Simulation summary

bulk GaAs (F-43m) in which Sc substitutes for 6.25% of the Ga (N_Sc = 1.4×10²¹ cm⁻³) (non-SOC calculation, ordered array of neutral impurities, host at its undoped r2SCAN lattice constants) was studied in HSE06 on r2SCAN geometries (remark: not checked against measurements), where its ε̄ − EV of the second-lowest Sc d level in the conduction band equals 4.18 eV, its lower band edge of the next-to-lowest Sc d level inside the conduction band, above EV equals 4.17 eV, its maximum energy of the second-lowest Sc d level within the conduction band above the VBM equals 4.19 eV, its electron filling of the second-lowest Sc d-derived level in the conduction band equals 0.0 % and its Sc character of the second-lowest Sc d resonance in the conduction band equals 52 %.